First-principles data

According to RPBE//rev-vdW-DF2, the surface reaction H2O2(ads) → OOH(ads) + H(ads) on Ir(111) precovered with 1.9 ethylcyclopentadienyl groups per nm² (1.61 nm² cell) (remark: any barrier to entering the layer is left out) has an apparent activation energy relative to the gas-phase reactant of 0.65 eV.

At the RPBE on rescaled r2SCAN geometries level, a freestanding (110) thin film (t = 1.06 nm) of OsAl in Pm-3m, #221 (5 atomic layers, 300 K, current along [1-10]) (remark: not checked against measurements) shows a Sharvin conductance per unit width with E_F shifted by -0.2 eV of 12.8 G₀/nm, a Sharvin conductance per unit width with E_F shifted by -0.1 eV of 13.1 G₀/nm, a Sharvin conductance per unit width with E_F shifted by +0.1 eV of 11.5 G₀/nm and a Sharvin conductance per unit width with E_F shifted by +0.2 eV of 11.0 G₀/nm.

At the optB88-vdW//rev-vdW-DF2 level, C5H5 adsorbed on the Si/Ti-terminated Ti5Si3(0001) surface (1.44 nm² cell) (remark: not checked against measurements) shows a ΔE_f per adsorbate at 2.1 nm^-2 vs. CH4(g) and H2(g), mean of 3.90 eV, a ΔE_f per adsorbate at 3.5 nm^-2 vs. CH4(g) and H2(g), mean of 4.76 eV and a ΔE_f per adsorbate at 4.2 nm^-2 vs. CH4(g) and H2(g), mean of 4.98 eV.

According to r2SCAN on r2SCAN+rVV10 geometries, one N2 molecule in amorphous SiO_x (x = 1.5) in a supercell of composition Si44O66 (at one cell's bottleneck, in a ring of 6 Si and 6 O atoms, centred 1.96 Å from the nearest atom of the undisturbed glass, closest contact N to O 2.44 Å) (remark: not checked against measurements; the glass is a bond-switching model) has a permeation activation energy E_P (maximum along the most favorable pathway through the glass, measured from the free gas) of 1.90 eV and a bottleneck energy of the easiest diffusion path through the glass, relative to the most stable site of 2.00 eV.

According to PBEsol ΔSCF on r2SCAN+rVV10 geometries, an Ir atom (in C6H8Ir; bonded to 4 C, and to O of the surface) of the adsorbed product of the step O-H* + Ir(MeCp)(chd) → O-Ir(chd)* + MeCpH (chd = 1,3-cyclohexadiene) on SiO2(101) (α-cristobalite, single SiOH: 4.9 nm⁻²) (coverage 0.61 per nm²) (remark: not checked against measurements; the product may have lower forms; less sure for a transition metal in a compound) has a core-level Ir 4f7/2 binding-energy shift (relative to Ir bonded to 9 C in gaseous Ir(MeCp)(chd)) of 0.47 eV.

At the BEEF-vdW on rescaled rev-vdW-DF2 geometries level, O adsorbed on Ru(10-11) (1.5 O atoms/nm², most stable site) (remark: the same calculation in rev-vdW-DF2 missed its lab check on pure metals) shows a ΔE_ads for H2O(g) + * → O* + H2(g) (negative if exothermic) of -0.47 eV.

At the PBEsol on r2SCAN geometries level, Sn migration by the vacancy mechanism in Ni2Al3 in P-3m1 (starting from Sn on Ni's site and a vacancy of Ni, whose lowest pair has Sn moved to Al's site) (remark: not checked against measurements; an upper bound; activation energies built on it missed their lab check) shows an in-plane migration barrier, (001) plane of 2.60 eV, an upper bound on the barrier to 3D long-range migration, E_m of 2.86 eV and a maximum saddle-point energy of the dopant-moving jumps, with the lowest dopant–vacancy pair as zero of 1.97 eV.

At the optB86b-vdW on r2SCAN geometries level, dissolved Cr in Ru2Al3 in I4/mmm (rich limits set by the pure elements or spontaneous vacancies, ignoring other compounds) (remark: the same calculation in r2SCAN missed its lab check; this route is in doubt) shows an equilibrium activation energy for diffusion by the Ru vacancy mechanism, relative to its most stable site (Ru-rich limit) of 6.36 eV, an equilibrium activation energy Q for diffusion via Al vacancies in the Ru-rich limit, measured from its lowest-energy site of 2.43 eV, an equilibrium activation energy Q for diffusion via Ru vacancies in the Al-rich limit, measured from its lowest-energy site of 3.67 eV and an equilibrium activation energy for diffusion by the Al vacancy mechanism, relative to its most stable site (Al-rich limit) of 5.31 eV.

According to HSE06-D3(BJ)//r2SCAN+rVV10, the etch step (*N)3Si(NH2) + HF(g) + HF(g) → (*N)3SiF + HF(g) + NH3(g) (HF replacing NH2, with a second HF as the proton's relay) on amorphous Si3N4 with 4.3 NH2 and 4.3 NH per nm² (at the Si that starts bonded to N at 1.72, N at 1.75, N at 1.77 and N at 1.77 Å, whose 1.72 Å bond breaks, 1.16 nm² cell) (remark: r2SCAN+rVV10 missed its lab check on barriers; a higher saddle may lie on the way; its edge-sharing tetrahedra may be unusually reactive; one patch of a glass that a learned potential made; one site of one small amorphous model; the saddle covers only a later part of the step; the saddle covers only part of the step; the surface is metastable, as it has a lower form) has a transition-state energy relative to the adsorbed products of 1.29 eV.

According to transition-state theory on PBEsol, a single Ta adatom on Mo(100) (remark: the same calculation in r2SCAN+rVV10 missed its lab check on barriers; the search for paths was incomplete; the prefactor is assumed, and may be tenfold off) has an atomic exchange rate per path, adatom with surface atom, at 25 °C of 3.3e-14 s⁻¹, an atomic exchange rate per path, adatom with surface atom, at 100 °C of 5.4e-09 s⁻¹, an atomic exchange rate per path, adatom with surface atom, at 250 °C of 0.0047 s⁻¹ and an atomic exchange rate per path, adatom with surface atom, at 400 °C of 9.1 s⁻¹.

According to optB88-vdW//rev-vdW-DF2, Al(CH3O)(CH3)* on Al-terminated D0₂₃ (tI16) ZrAl3(110) (remark: the same calculation in rev-vdW-DF2 missed its lab check) has a formation energy relative to Al(s), CH4(g), H2O(g) and H2(g) of -0.87 eV.

At the harmonic transition-state theory on rev-vdW-DF2 level, the reaction Cu(dmap)2* → Cu(dmap)* + dmap* on Al-terminated θ-CuAl2(001) precovered with 5.5 C2H5 per nm² (1.83 nm² cell, dmap: 1-dimethylamino-2-propoxide) (remark: this method missed its lab check on clean surfaces' barriers; the surface itself rearranges; the layer rearranges into a higher form than its reference, and a lower one may exist; any barrier to entering the layer is left out; may be too fast, as any rise to the separated fragments isn't counted) shows a log10(s_r) at 300 °C, with s_r the reactive sticking coefficient without blocking by the layer of -6.1.

According to ωB97M-V/SMD//B3LYP-D4, the first transition state in the aqueous cleavage of the Zr-N bond of Zr(OH)3-NH2 (a cluster model of the oxidised surface of a nitride of Zr) by H3PO4 (3 further explicit waters, etchant at 1 mol/L, a path on which the metal first binds the new group; at this point: Zr-O forms) has a forming-bond Zr–O Wiberg index of 0.12.

At the optB88-vdW//rev-vdW-DF2 level, the reaction CH2CHCH* → CHCHCH* + H* on Ni-terminated δ-Ni2Si(100) (axes b < a < c) precovered with 15.3 Si per nm² (1.05 nm² cell) (remark: the same calculation in rev-vdW-DF2 missed its lab check on clean surfaces' barriers) shows a reverse barrier referenced to the products adsorbed separately of 1.37 eV and an E_TS(covered) − E_TS(clean), both relative to the gas phase of 0.44 eV.

At the TASK on r2SCAN+rVV10 geometries level, a polar Pca2_1 ZrO2(001) slab between the (110) faces of two molybdenum electrodes shorted together (8 cation planes thick, bcc Mo strained to fit the film, abrupt single-domain model, polarization counted from cubic fluorite, with 1/2 F added for each outermost cation at its top interface, at the top electrode) (remark: the same calculation in r2SCAN+rVV10 missed its lab check; includes any change in the interface's bonding) shows an electron barrier change ΔΦ_n upon polarization switching (away from the electrode minus toward it) of -0.08 eV.

At the transition-state theory on RPBE with r2SCAN+rVV10's prefactor level, In/Ag(111) (single adatom) (remark: the same calculation in r2SCAN+rVV10 missed its lab check on barriers; only a scale, as the barrier is under 3 kT) shows an adatom hop rate per path along the easy diffusion direction at 25 °C of 3.7e+11 s⁻¹, an adatom hop rate per path along the easy diffusion direction at 100 °C of 4.3e+11 s⁻¹, an adatom hop rate per path along the easy diffusion direction at 250 °C of 5.2e+11 s⁻¹ and an adatom hop rate per path along the easy diffusion direction at 400 °C of 5.7e+11 s⁻¹.

According to r2SCAN+rVV10, Al substituting for Sb in antimonselite (antimony selenide) (on the 4c site with 5 Se neighbours at a mean 2.84 Å) has a QTAIM charge of the Al atom with the defect in the 0 charge state of 2.21 e.

At the r2SCAN on HSE06 geometries level, F substituting for C adjacent to Mg substituting for Si in 4H-silicon carbide (4H polytype, charge 0, spin 1/2, on the hexagonal site of C and the quasi-cubic site of Si, about C1 symmetry, nucleus: Mg with 1 F at 2.06 Å and 3 C at 2.06 to 2.07 Å, part of the defect, 3.26 Å from the atom with the most spin) (remark: this charge is never the stable one; the isotropic part lacks core polarization) shows an isotropic part of the ²⁵Mg hyperfine tensor of -0.82 MHz and an axial component b of the ²⁵Mg hyperfine tensor (A_∥ = A_iso + 2b) of -0.56 MHz.

According to r2SCAN meta-GGA, the recoil ejection of HfF from the surface of reconstructed F-terminated amorphous HfO2 (kick along the outward normal to the group HfF as a whole, which has 2 Hf-O and 3 Hf-F bonds to the surface and whose Hf lies 1.90 Å below the highest atom, 1.19 nm² cell at 0 K) (remark: a learned potential made the glass) has a ⟨d(Hf-O)⟩ to the surface before the kick of 2.02 Å, a ⟨d(Hf-F)⟩ to the surface before the kick of 2.13 Å, a r(Hf–F) within the group, before the kick of 1.90 Å, a total QTAIM charge of the group prior to recoil of 2.03 e, a QTAIM charge of the kicked Hf atom prior to the kick of 2.71 e and an average net atomic charge (Bader) per F atom bonded to it before the recoil is applied of -0.74 e.

According to rev-vdW-DF2, the reaction OC(O)CHCO* → CHC(O)O* + CO* on Rh(100) (remark: not checked against measurements) has an energy change of the surface reaction, each species adsorbed on its own of -0.36 eV.

According to r2SCAN+rVV10, the reaction P-O + CH3OH → P-OCH3 + H-O of one molecule with one P-O bond in Si28B6P4O75 model of BPSG with three B and two P for every 14 Si (at one 1.57 Å bond picked for a low product, with the attacked P bonded to 4 O, and the leaving O to 1 P and 1 Si at an angle of 151° to the bond, at the transition state) (remark: the glass is a bond-switching model; the highest of 2 saddles; the H passes by way of another atom; a higher saddle may lie on the way) has a net atomic charge on the attacked P (Bader) of 3.73 e, a Bader charge on the leaving O atom of -1.58 e, an AIM charge on the oxygen atom from the reactant molecule of -1.21 e and a QTAIM charge of the transferred H atom of 0.63 e.

At the PBEsol ΔSCF on r2SCAN+rVV10 geometries level, an Al atom (in C4H10AlO; bonded to O and C, and to Ge of the surface) of the adsorbed product of the step Ge-H* + AlMe2(OiPr) → Ge-AlMe(OiPr)* + CH4 on H–Ge(100)(2×1) with one Ge–H bond per dimer atom (coverage 0.78 per nm²) (remark: not checked against measurements; the product may have lower forms) shows an Al 2p3/2 core-level shift relative to Al bonded to O and 2 C in gas-phase AlMe2(OiPr) of -1.33 eV.

At the r2SCAN+rVV10 level, a neutral S atom on N's site in bare AlN(11-20) (1.07 nm² cell) (remark: its k-points omit Γ, so the gap may be too wide; the reference has a trapped carrier, so it depends on that one's depth) shows a highest occupied level of the slab (with S in the fifth atomic layer, relative to vacuum) of -3.26 eV and a lowest unoccupied level of the slab (with S in the fifth atomic layer, relative to vacuum) of -2.53 eV.

According to HSE06-D3(BJ)//r2SCAN+rVV10, the etch step (*Si)2SiI2 + I(g) → (*Si)SiI3 + *Si• (I• breaking the Si-Si back bond; once the site has reacted with 1 HI) on Si(111) with one H on each top Si atom (1.15 nm² cell) (remark: not checked against measurements; without the halogen atom's spin-orbit coupling) has a binding energy of the reactant on the surface before reaction (negative if bound) of -0.69 eV.

According to r2SCAN meta-GGA, interstitial oxygen in amorphous gallium zinc oxide (Ga:Zn = 2:1) (charge 0, as a peroxide ion, with O bonded to Ga at 1.96 Å, Zn at 2.02 Å, and O bonded to Zn at 1.98 Å, Ga at 1.98 Å) (remark: a learned potential made the glass) has an O–O bond length of 1.541 Å, a highest harmonic wavenumber of the defect with the host atoms frozen of 794 cm-1 and a mean q_Bader of that O of -0.73 e.

At the r2SCAN meta-GGA level, Au substituting for Dy in cubic dysprosium oxide (on the 24d site with 6 O neighbours at a mean 2.28 Å) shows a d_min(Au–O), q = +1 of 2.03 Å, an Au dopant offset from the lattice site at q = +1 of 0.11 Å, a d_min(Au–O), q = -2 of 2.03 Å, an Au dopant offset from the lattice site at q = -2 of 1.19 Å, a d_min(Au–O), q = -4 of 2.48 Å and an Au dopant offset from the lattice site at q = -4 of 1.29 Å.

According to rev-vdW-DF2, the surface reaction SiH3N(CH3)2* → SiH2N(CH3)2* + H* on silicon-terminated CoSi2(111) precovered with 3.6 CO/nm² (1.12 nm² cell) (remark: this method missed its lab check on clean surfaces' barriers) has an E_TS − E_IS, with the adsorbed reactant as initial state of 0.60 eV.

At the HSE06 on r2SCAN geometries level, the O atom (of those within 4 Å) whose 1s level changes most at an O vacancy holding two H (charge 0) in amorphous ternary oxide containing indium and zinc in a mole ratio of 2 to 1 (remark: such values missed their lab check; a learned potential made the glass; some sites aren't minima in HSE06; some sites include a lasting rearrangement of the glass) shows a mean absolute nuclear quadrupole coupling constant C_Q of oxygen-17 across 8 sites of 3.51 MHz, a lower end of the range of ¹⁷O C_Q magnitudes across 8 sites of 1.87 MHz, a highest absolute value of C_Q(¹⁷O) across 8 sites of 5.58 MHz and a spread (1 s.d.) in the absolute value of the nuclear quadrupole coupling constant C_Q of ¹⁷O among 8 sites of 1.40 MHz.

At the HSE06 (partly with r2SCAN force constants) + T-matrix and Boltzmann transport level, Fe at an interstitial site in β-gallium oxide (charge +3, 5 unpaired electrons, no free-carrier scattering, 1e20 defects/cm³, 300 K, relaxation-time approximation) (remark: the same calculation in r2SCAN missed its lab check on dopants that give free carriers; the defect's scattering is probably a little low; leaves out scattering by the defect's spin or reorientation; rough, as a distortion around the defect is nearly unstable) shows a phonon frequency at 50% cumulative lattice thermal conductivity of 1.7 THz and a phonon mean free path Λ corresponding to a normalized cumulative thermal conductivity of 50% of 66 nm.

According to optB88-vdW//rev-vdW-DF2, SiH2CH3 adsorbed at Ni/Si-terminated NiSi(111) with 1.3 nm⁻² of pre-adsorbed iPr-amd (1.54 nm² cell, iPr-amd: N,N'-diisopropylacetamidinate) (remark: the same calculation in rev-vdW-DF2 missed its lab check on clean surfaces) has an energy of formation from CH4(g), SiH4(g) and H2(g) of -0.64 eV.

According to r2SCAN+rVV10, a C atom (in C7H13N2Ti; bonded to 3 H and N; one of 2 alike) of the adsorbed product of the step N-Ti(C5H5)(NMe2)2* + NH3 → N-Ti(C5H5)(NH2)(NMe2)* + HNMe2 (earlier: TiCp(NMe2)3 binds at N-H and loses NMe2 as HNMe2) on TiN(111), with a full layer of NH in the places of the next N (coverage 1.08 per nm²) (remark: an idealized termination; the product may have lower forms) has a shortest C-H bond distance of 1.09 Å, a longest C-H bond distance of 1.10 Å, a d_C-N of 1.45 Å and a vertical position with respect to the top non-H surface atom prior to adsorption of 3.2 Å.

At the PBE0-D3(BJ)/SMD//B3LYP-D4 level, the wet-etch step in which aqueous F⁻ breaks the Ta-O bond of the Ta2O5 cluster model TaO(OH)2-OTaO(OH)2 (4 further explicit waters, etchant at 1 mol/L, a path on which the metal first binds the new group) (remark: this method missed its lab check; includes the metal's uptake of water; the metal may hold too few waters; forms with a further bridge, which can be much lower, were left out) shows a free energy of the pre-reaction complex with respect to the isolated reactants at 25 °C of -68.6 kJ mol⁻¹, a Gibbs energy of activation Δ‡G for TS1 measured from the isolated reactants (formation of the Ta-F bond, 25 °C) of -47.8 kJ mol⁻¹, a free-energy difference at 25 °C (first intermediate, with the bond intact and a non-water entering group attached to the metal, minus separated reactants) of -102.0 kJ mol⁻¹, a Gibbs energy ΔG at 25 °C of transition state 2 (2 hydrogen transfers) referenced to infinitely separated reactants of -49.5 kJ mol⁻¹, a second-intermediate free energy referenced to the free reactants (bond not yet broken, entering group other than water bonded to the metal, 25 °C) of -84.0 kJ mol⁻¹ and a ΔG(TS3, Ta–O cleavage) vs. separated reactants at 25 °C of -48.5 kJ mol⁻¹.